A surface Ru atom (bonded to 9 Ru, and to Cl of the adsorbate; level with the adsorbate-free surface's top heavy atom; one of 5 alike) beside reacted Si(nPr)Cl3 (split into C3H7Cl2Si (on Ru) and Cl (on Ru)) on adsorbate-free Ru(0001) (surface coverage 0.99 nm⁻²) was studied in r2SCAN on r2SCAN+rVV10 geometries (remark: other products may be lower), where its Bader effective charge of ruthenium in the ground state equals 0.07 e and its Bader charge of Ru with the core hole (hole charge included) equals -0.21 e.
Within r2SCAN on r2SCAN+rVV10 geometries, a surface Ru atom (bonded to 6 Al and 4 Ru, and to O of the adsorbate; 0.1 Å above the adsorbate-free surface's top heavy atom) beside reacted MoO2Cl2 (split into Cl2MoO (on Al and Ru) and O (on Al and Ru)) on clean RuAl(110) (surface coverage 1.00 nm⁻²) (remark: other products may be lower) is found to have a Bader effective charge of ruthenium in the ground state of -1.34 e and a Bader charge of Ru with the core hole (hole charge included) of -1.23 e.